Calculated properties

formula & symmetry & system & theory & result \\
\hline
Mo1 N1 & Pnma & one B atom captured by the N monovacancy, B at a site neighboring 6 Mo & r²SCAN & nearest B–Mo separation 2.16 Å; B–vacancy distance (vacancy on the nearest ideal N site) 0.03 Å \\
Mo & Im-3m & Ti-B pair (Ti on Mo's site and interstitial B), 108-site supercell, 4.81 Å apart, sharing 1 host neighbour, B beside 6 Mo & r²SCAN & nearest B–Mo separation 1.98 Å \\